Calculated properties

a single Mg adatom at a close-packed step of Cu(100) was studied in transition-state theory on RPBE with r2SCAN+rVV10's prefactor (remark: the same calculation in r2SCAN+rVV10 missed its lab check on barriers), where its rate per path of hopping along the step's foot (25 °C) equals 3e+09 s⁻¹, its rate per path of hopping along the step's foot (100 °C) equals 1.3e+10 s⁻¹, its rate per path of hopping along the step's foot (250 °C) equals 6.4e+10 s⁻¹ and its rate per path of hopping along the step's foot (400 °C) equals 1.6e+11 s⁻¹.
a lone Bi adatom at a square-microfaceted A step on Hf(0001) was studied in transition-state theory on PBEsol (remark: the same calculation in r2SCAN+rVV10 missed its lab check on barriers), where its rate per path of hopping along the step's foot (25 °C) equals 7.4e+07 s⁻¹, its rate per path of hopping along the step's foot (100 °C) equals 5.1e+08 s⁻¹, its rate per path of hopping along the step's foot (250 °C) equals 4.6e+09 s⁻¹ and its rate per path of hopping along the step's foot (400 °C) equals 1.6e+10 s⁻¹.
Within transition-state theory on r2SCAN+rVV10, a lone Al adatom at a square-microfaceted A step on Re(0001) (remark: this method missed its lab check on barriers) is found to have a rate per path of hopping along the step's foot (25 °C) of 230 s⁻¹, a rate per path of hopping along the step's foot (100 °C) of 29000 s⁻¹, a rate per path of hopping along the step's foot (250 °C) of 7.2e+06 s⁻¹ and a rate per path of hopping along the step's foot (400 °C) of 1.5e+08 s⁻¹.
a single Ta adatom at a close-packed step of Ir(100) was studied in transition-state theory on r2SCAN+rVV10 (remark: this method missed its lab check on barriers), where its rate per path of hopping along the step's foot (25 °C) equals 6.6e-06 s⁻¹, its rate per path of hopping along the step's foot (100 °C) equals 0.024 s⁻¹, its rate per path of hopping along the step's foot (250 °C) equals 270 s⁻¹ and its rate per path of hopping along the step's foot (400 °C) equals 48000 s⁻¹.
a single In adatom at a close-packed step of Rh(100) was studied in transition-state theory on r2SCAN+rVV10 with PBEsol's prefactor (remark: this method missed its lab check on barriers; the program warned about an electronic state; the slab's magnetism may be an artefact), where its rate per path of hopping along the step's foot (25 °C) equals 310000 s⁻¹, its rate per path of hopping along the step's foot (100 °C) equals 7.7e+06 s⁻¹, its rate per path of hopping along the step's foot (250 °C) equals 3e+08 s⁻¹ and its rate per path of hopping along the step's foot (400 °C) equals 2.2e+09 s⁻¹.
a single Pt adatom at a B step (with a triangular microfacet) of Zr(0001) was studied in transition-state theory on PBEsol (remark: the same calculation in r2SCAN+rVV10 missed its lab check on barriers), where its rate per path of hopping along the step's foot (25 °C) equals 9.4e+09 s⁻¹ and its rate per path of hopping along the step's foot (100 °C) equals 2.5e+10 s⁻¹.
a single Ti adatom at a close-packed step of Pt(100) was studied in transition-state theory on r2SCAN+rVV10 (remark: this method missed its lab check on barriers; the adatom is metastable, as it's lower once it enters or rearranges the surface), where its rate per path of hopping along the step's foot (25 °C) equals 0.00049 s⁻¹, its rate per path of hopping along the step's foot (100 °C) equals 0.84 s⁻¹, its rate per path of hopping along the step's foot (250 °C) equals 4100 s⁻¹ and its rate per path of hopping along the step's foot (400 °C) equals 450000 s⁻¹.
Within transition-state theory on r2SCAN+rVV10 with PBEsol's prefactor, a single Zr adatom at a close-packed step of Ta(110) (remark: this method missed its lab check on barriers; the slab's magnetism may be an artefact) is found to have a rate per path of hopping along the step's foot (25 °C) of 9.3e+06 s⁻¹, a rate per path of hopping along the step's foot (100 °C) of 1.1e+08 s⁻¹, a rate per path of hopping along the step's foot (250 °C) of 1.9e+09 s⁻¹ and a rate per path of hopping along the step's foot (400 °C) of 9.1e+09 s⁻¹.
Within transition-state theory on PBEsol, a lone Ag adatom at a square-microfaceted A step on Pd(111) (remark: the same calculation in r2SCAN+rVV10 missed its lab check on barriers) is found to have a rate per path of hopping along the step's foot (25 °C) of 7.3e+06 s⁻¹, a rate per path of hopping along the step's foot (100 °C) of 9.7e+07 s⁻¹, a rate per path of hopping along the step's foot (250 °C) of 1.9e+09 s⁻¹ and a rate per path of hopping along the step's foot (400 °C) of 9.5e+09 s⁻¹.
Within transition-state theory on r2SCAN+rVV10, a lone In adatom at a square-microfaceted A step on Zn(0001) (remark: this method missed its lab check on barriers; only a scale, as the barrier is under 3 kT) is found to have a rate per path of hopping along the step's foot (25 °C) of 6.8e+10 s⁻¹, a rate per path of hopping along the step's foot (100 °C) of 1.2e+11 s⁻¹, a rate per path of hopping along the step's foot (250 °C) of 2.4e+11 s⁻¹ and a rate per path of hopping along the step's foot (400 °C) of 3.4e+11 s⁻¹.
an isolated Al adatom at an Bi-alloyed A-type step edge on Al(111) (Bi in alternate edge sites) was studied in transition-state theory on PBEsol with r2SCAN+rVV10's prefactor (remark: the same calculation in r2SCAN+rVV10 missed its lab check on barriers; the adatom is metastable, as it's lower once it enters or rearranges the surface; the added element's arrangement is assumed), where its rate per path of hopping along the step's foot (25 °C) equals 9.7e+08 s⁻¹, its rate per path of hopping along the step's foot (100 °C) equals 5.1e+09 s⁻¹, its rate per path of hopping along the step's foot (250 °C) equals 3.3e+10 s⁻¹ and its rate per path of hopping along the step's foot (400 °C) equals 9.4e+10 s⁻¹.
a single Pd atom adsorbed at the B step edge (triangular microfacet) of Au(111) was studied in transition-state theory on PBEsol with r2SCAN+rVV10's prefactor (remark: the same calculation in r2SCAN+rVV10 missed its lab check on barriers), where its rate per path of hopping along the step's foot (25 °C) equals 18000 s⁻¹, its rate per path of hopping along the step's foot (100 °C) equals 750000 s⁻¹, its rate per path of hopping along the step's foot (250 °C) equals 5.3e+07 s⁻¹ and its rate per path of hopping along the step's foot (400 °C) equals 5.5e+08 s⁻¹.
a lone Ir adatom at a square-microfaceted A step on Ni(111) was studied in transition-state theory on r2SCAN+rVV10 with RPBE's prefactor (remark: this method missed its lab check on barriers), where its rate per path of hopping along the step's foot (25 °C) equals 5.3 s⁻¹, its rate per path of hopping along the step's foot (100 °C) equals 1200 s⁻¹, its rate per path of hopping along the step's foot (250 °C) equals 590000 s⁻¹ and its rate per path of hopping along the step's foot (400 °C) equals 1.8e+07 s⁻¹.
Within transition-state theory on r2SCAN+rVV10 with RPBE's prefactor, a single In adatom at a close-packed step of fcc Co(100) (remark: this method missed its lab check on barriers) is found to have a rate per path of hopping along the step's foot (25 °C) of 1.9e+09 s⁻¹, a rate per path of hopping along the step's foot (100 °C) of 7.2e+09 s⁻¹ and a rate per path of hopping along the step's foot (250 °C) of 3.3e+10 s⁻¹.
Within transition-state theory on r2SCAN+rVV10, a single Co adatom at a B step (with a triangular microfacet) of Mg(0001) (remark: this method missed its lab check on barriers; the search for paths was incomplete; the adatom is metastable, as it's lower once it enters or rearranges the surface; a saddle lies slightly off the traced path) is found to have a rate per path of hopping along the step's foot (25 °C) of 7.5e+07 s⁻¹, a rate per path of hopping along the step's foot (100 °C) of 5.7e+08 s⁻¹, a rate per path of hopping along the step's foot (250 °C) of 5.7e+09 s⁻¹ and a rate per path of hopping along the step's foot (400 °C) of 2e+10 s⁻¹.
a single Bi adatom at a close-packed step of V(110) was studied in transition-state theory on RPBE with PBEsol's prefactor (remark: the same calculation in r2SCAN+rVV10 missed its lab check on barriers; the adatom is metastable, as it's lower once it enters or rearranges the surface), where its rate per path of hopping along the step's foot (25 °C) equals 1.5e+07 s⁻¹, its rate per path of hopping along the step's foot (100 °C) equals 1.5e+08 s⁻¹, its rate per path of hopping along the step's foot (250 °C) equals 2.1e+09 s⁻¹ and its rate per path of hopping along the step's foot (400 °C) equals 8.9e+09 s⁻¹.